Simulation summary

compound	system	theory	remark	O K-edge XAS peak position (5th of 5 peaks) [eV]
low-density amorphous structure of InGaZnO4 at 5.24 grams per cubic centimetre	O atom (neighbours Ga at 1.83 Å (which has 4 O), In at 2.09 Å (5 O), In at 2.19 Å (5 O)), quenched sample no. 4, free of defects, convolved with a 1 eV broadening function, energies calibrated on the observed peak of ZnO	r²SCAN with half a core hole	such values missed their lab check; a learned potential made the glass	546.1
amorphous indium gallium zinc oxide with an atomic ratio of In:Ga:Zn = 1:2:1	O atom (neighbours Ga at 1.77 Å (which has 4 O), Zn at 2.01 Å (5 O), In at 2.06 Å (6 O)), quenched sample no. 4, free of defects, convolved with a 1 eV broadening function, energies calibrated on the observed peak of ZnO	r²SCAN with a full core hole	such values missed their lab check; a learned potential made the glass	545.4
amorphous indium gallium zinc oxide with an atomic ratio of In:Ga:Zn = 1:1:2	O atom (neighbours Zn at 1.94 Å (which has 4 O), Zn at 1.94 Å (4 O), Zn at 2.00 Å (4 O), In at 2.25 Å (5 O)), quenched sample no. 1, free of defects, convolved with a 1 eV broadening function, energies calibrated on the observed peak of ZnO	r²SCAN with half a core hole	such values missed their lab check; a learned potential made the glass	547.1
a-InGaO (In:Ga = 1:1)	O atom (neighbours Ga at 1.85 Å (which has 5 O), In at 2.02 Å (6 O), In at 2.22 Å (6 O)), quenched sample no. 2, free of defects, convolved with a 1 eV broadening function, energies calibrated on the observed peak of ZnO	r²SCAN with a full core hole	such values missed their lab check; a learned potential made the glass	546.4